We ran DFT-LDA on Sc2ZrO (space group P63/mmc) (remark: doubtful: it includes the strain energy of another functional's geometry) and found that its formation energy from the elements is -1.73 eV per atom.